According to DFT-LDA, non-polar orthorhombic (Pbcn) HfO2 with Mg on 6.25% of the cation sites and Mo on 6.25% of the cation sites (stress-free, one quasi-random Hf28Mg2Mo2O64 cell) (remark: not checked against measurements) has a shortest edge of the pseudocubic cell of 4.856 Å, a middle edge of the pseudocubic cell of 5.129 Å and a longest edge of the pseudocubic cell of 5.633 Å.
According to r²SCAN+rVV10, antipolar orthorhombic Pbca ZrO$_{2}$ with an aluminum cation fraction of 12.5% and a compensating oxygen-vacancy concentration of 3.12% of O sites (clamped to the polar phase's (111) plane at -2% biaxial strain, in its own lowest orientation, one quasi-random Zr28Al4O62 cell) (remark: not checked against measurements) has a shortest edge of the pseudocubic cell of 4.981 Å, a middle edge of the pseudocubic cell of 5.030 Å and a longest edge of the pseudocubic cell of 5.157 Å.
At the DFT-LDA level, Sc-substituted m-phase ZrO$_{2}$ (P21/c) with a Sc cation fraction of 12.5% and a compensating O-vacancy fraction of 3.12% (clamped to the polar phase's (001) plane at +2% biaxial strain, in its own lowest orientation, one quasi-random Zr28Sc4O62 cell) (remark: not checked against measurements) shows a shortest edge of the pseudocubic cell of 5.116 Å, a middle edge of the pseudocubic cell of 5.125 Å and a longest edge of the pseudocubic cell of 5.251 Å.
At the r2SCAN meta-GGA level, polar orthorhombic (Pca21) Hf$_{0.5}$Zr$_{0.5}$O$_{2}$ with Sc on 12.5% of the cation sites and compensating vacancies on 3.12% of the O sites (clamped to the polar phase's (111) plane at 0% biaxial strain, in its own lowest orientation, one quasi-random Hf14Zr14Sc4O62 cell) (remark: not checked against measurements) shows a shortest edge of the pseudocubic cell of 5.059 Å, a middle edge of the pseudocubic cell of 5.102 Å and a longest edge of the pseudocubic cell of 5.231 Å.
At the r2SCAN meta-GGA level, polar orthorhombic (Pca21) HfO$_{2}$ with Lu on 6.25% of the cation sites and compensating vacancies on 1.56% of the O sites (clamped to the polar phase's (111) plane at +2% biaxial strain, in its own lowest orientation, one quasi-random Hf30Lu2O63 cell) (remark: not checked against measurements) shows a shortest edge of the pseudocubic cell of 5.083 Å, a middle edge of the pseudocubic cell of 5.117 Å and a longest edge of the pseudocubic cell of 5.299 Å.
At the GGA-PBEsol level, tin-doped HfO$_{2}$ in the polar Pca2_1 phase, Sn on 6.25% of cation sites (clamped to the polar phase's (001) plane at 0% biaxial strain, in its own lowest orientation, one quasi-random Hf30Sn2O64 cell) (remark: not checked against measurements) shows a shortest edge of the pseudocubic cell of 5.017 Å, a middle edge of the pseudocubic cell of 5.046 Å and a longest edge of the pseudocubic cell of 5.234 Å.
According to DFT-LDA, Mg/Nb co-doped tetragonal HfO$_{2}$ (P42/nmc) with 3.12% Mg and 6.25% Nb on the cation sites (stress-free, one quasi-random Hf29Nb2MgO64 cell) (remark: not checked against measurements) has a shortest edge of the pseudocubic cell of 4.997 Å, a middle edge of the pseudocubic cell of 4.998 Å and a longest edge of the pseudocubic cell of 5.100 Å.
At the GGA-PBEsol level, magnesium-doped monoclinic ZrO$_{2}$, S.G. P21/c, 3.12% cation-site doping, O-site vacancies 1.56% compensating and 3.12% uncompensated (stress-free, one quasi-random Zr31MgO61 cell) (remark: not checked against measurements) shows a shortest edge of the pseudocubic cell of 5.132 Å, a middle edge of the pseudocubic cell of 5.188 Å and a longest edge of the pseudocubic cell of 5.293 Å.
At the r2SCAN meta-GGA level, antipolar orthorhombic Pbca ZrO$_{2}$ with a gallium cation fraction of 6.25% and a compensating oxygen-vacancy concentration of 1.56% of O sites (clamped to the polar phase's (001) plane at 0% biaxial strain, in its own lowest orientation, one quasi-random Zr30Ga2O63 cell) (remark: not checked against measurements) shows a shortest edge of the pseudocubic cell of 5.036 Å, a middle edge of the pseudocubic cell of 5.062 Å and a longest edge of the pseudocubic cell of 5.281 Å.
At the GGA-PBEsol level, Mg-doped t-HfO$_{2}$ (P42/nmc) with 3.12% cation substitution, 1.56% charge-compensating and 3.12% uncompensated O vacancies per O site (stress-free, one quasi-random Hf31MgO61 cell) (remark: not checked against measurements; the tetragonal cell is distorted, and is tetragonal only on average; the atoms moved further after the cell was relaxed, which leaves some stress) shows a shortest edge of the pseudocubic cell of 5.047 Å, a middle edge of the pseudocubic cell of 5.053 Å and a longest edge of the pseudocubic cell of 5.140 Å.
According to HSE06 hybrid DFT, Ho-substituted m-phase ZrO$_{2}$ (P21/c) with a Ho cation fraction of 18.8% and a compensating O-vacancy fraction of 4.69% (stress-free, one quasi-random Zr26Ho6O61 cell) (remark: not checked against measurements) has a shortest edge of the pseudocubic cell of 5.217 Å, a middle edge of the pseudocubic cell of 5.229 Å and a longest edge of the pseudocubic cell of 5.356 Å.
At the r²SCAN+rVV10 level, magnesium and tantalum co-doped o-Hf$_{0.5}$Zr$_{0.5}$O$_{2}$ (Pbcn), dopant contents 3.12% Mg and 6.25% Ta of cation sites (stress-free, one quasi-random Zr15Hf14Ta2MgO64 cell) (remark: not checked against measurements) shows a shortest edge of the pseudocubic cell of 4.935 Å, a middle edge of the pseudocubic cell of 5.189 Å and a longest edge of the pseudocubic cell of 5.675 Å.
At the r²SCAN+rVV10 level, tetragonal (P42/nmc) HfO2 with C on 1.56% of the anion sites and compensating vacancies on 1.56% of the O sites (stress-free, Hf32CO62 cell) (remark: not checked against measurements; the tetragonal cell is distorted, and is tetragonal only on average) shows a shortest edge of the pseudocubic cell of 5.062 Å, a middle edge of the pseudocubic cell of 5.089 Å and a longest edge of the pseudocubic cell of 5.159 Å.
At the r²SCAN+rVV10 level, centrosymmetric orthorhombic Pbcn HfO$_{2}$ with Sr on 3.12% of the cation sites, O vacancies compensating the dopants on 1.56% of the O sites and uncompensated O vacancies on 1.56% of the O sites (stress-free, one quasi-random Hf31SrO62 cell) (remark: not checked against measurements) shows a shortest edge of the pseudocubic cell of 4.932 Å, a middle edge of the pseudocubic cell of 5.196 Å and a longest edge of the pseudocubic cell of 5.667 Å.
According to DFT-LDA, cerium-doped ZrO$_{2}$ in the polar Pca2_1 phase, Ce on 6.25% of cation sites (clamped to the polar phase's (111) plane at +1% biaxial strain, in its own lowest orientation, one quasi-random Zr30Ce2O64 cell) (remark: not checked against measurements) has a shortest edge of the pseudocubic cell of 5.067 Å, a middle edge of the pseudocubic cell of 5.078 Å and a longest edge of the pseudocubic cell of 5.248 Å.
At the r2SCAN meta-GGA level, antipolar orthorhombic (Pbca) Hf$_{0.5}$Zr$_{0.5}$O$_{2}$ co-doped with 6.25 cat.% Ba and 12.5 cat.% Nb (stress-free, one quasi-random Hf13Zr13Nb4Ba2O64 cell) (remark: not checked against measurements) shows a shortest edge of the pseudocubic cell of 5.057 Å, a middle edge of the pseudocubic cell of 5.118 Å and a longest edge of the pseudocubic cell of 5.285 Å.
According to DFT-LDA, polar orthorhombic (Pca21) ZrO2 with La on 6.25% of the cation sites and compensating vacancies on 1.56% of the O sites (clamped to the polar phase's (111) plane at +3% biaxial strain, in its own lowest orientation, one quasi-random Zr30La2O63 cell) (remark: not checked against measurements) has a shortest edge of the pseudocubic cell of 5.103 Å, a middle edge of the pseudocubic cell of 5.162 Å and a longest edge of the pseudocubic cell of 5.230 Å.
According to GGA-PBEsol, Sr/Ta co-doped tetragonal Hf$_{0.5}$Zr$_{0.5}$O$_{2}$ (P42/nmc) with 3.12% Sr and 6.25% Ta on the cation sites (stress-free, one quasi-random Zr15Hf14Ta2SrO64 cell) (remark: not checked against measurements; the tetragonal cell is distorted, and is tetragonal only on average) has a shortest edge of the pseudocubic cell of 5.090 Å, a middle edge of the pseudocubic cell of 5.095 Å and a longest edge of the pseudocubic cell of 5.157 Å.
According to DFT-LDA, tetragonal (P42/nmc) Hf$_{0.5}$Zr$_{0.5}$O$_{2}$:Y,Cl with Y at a cation-site fraction of 6.25% and Cl at an anion-site fraction of 3.12% (stress-free, one quasi-random Hf15Zr15Y2O62Cl2 cell) (remark: not checked against measurements; the tetragonal cell is distorted, and is tetragonal only on average) has a shortest edge of the pseudocubic cell of 5.078 Å, a middle edge of the pseudocubic cell of 5.082 Å and a longest edge of the pseudocubic cell of 5.184 Å.
At the DFT-LDA level, Y/P co-doped tetragonal Hf$_{0.5}$Zr$_{0.5}$O$_{2}$ (P42/nmc) with 6.25% Y and 6.25% P on the cation sites (stress-free, one quasi-random Hf14Zr14Y2P2O64 cell) (remark: not checked against measurements; the tetragonal cell is distorted, and is tetragonal only on average) shows a shortest edge of the pseudocubic cell of 5.028 Å, a middle edge of the pseudocubic cell of 5.060 Å and a longest edge of the pseudocubic cell of 5.124 Å.
At the HSE06 hybrid DFT level, tetragonal (P42/nmc) Hf0.25Zr0.75O2 with Ga on 12.5% of the cation sites and compensating vacancies on 3.12% of the O sites (stress-free, one quasi-random Zr21Hf7Ga4O62 cell) (remark: not checked against measurements; the tetragonal cell is distorted, and is tetragonal only on average) shows a shortest edge of the pseudocubic cell of 5.059 Å, a middle edge of the pseudocubic cell of 5.083 Å and a longest edge of the pseudocubic cell of 5.155 Å.
At the DFT-LDA level, Ba-substituted m-phase HfO$_{2}$ (P21/c) with a Ba cation fraction of 6.25% and a compensating O-vacancy fraction of 3.12% (clamped to the polar phase's (111) plane at +2% biaxial strain, in its own lowest orientation, one quasi-random Hf30Ba2O62 cell) (remark: not checked against measurements; the monoclinic phase is strongly distorted) shows a shortest edge of the pseudocubic cell of 5.067 Å, a middle edge of the pseudocubic cell of 5.145 Å and a longest edge of the pseudocubic cell of 5.353 Å.
According to DFT-LDA, polar orthorhombic (Pca21) ZrO$_{2}$ with Ba on 6.25% of the cation sites and compensating vacancies on 3.12% of the O sites (clamped to the polar phase's (001) plane at -2% biaxial strain, in its own lowest orientation, one quasi-random Zr30Ba2O62 cell) (remark: not checked against measurements) has a shortest edge of the pseudocubic cell of 4.911 Å, a middle edge of the pseudocubic cell of 5.149 Å and a longest edge of the pseudocubic cell of 5.276 Å.
At the DFT-LDA level, cerium-doped HfO$_{2}$ in the polar Pca2_1 phase, Ce on 12.5% of cation sites (clamped to the polar phase's (001) plane at -2% biaxial strain, in its own lowest orientation, one quasi-random Hf28Ce4O64 cell) (remark: not checked against measurements) shows a shortest edge of the pseudocubic cell of 4.932 Å, a middle edge of the pseudocubic cell of 5.114 Å and a longest edge of the pseudocubic cell of 5.244 Å.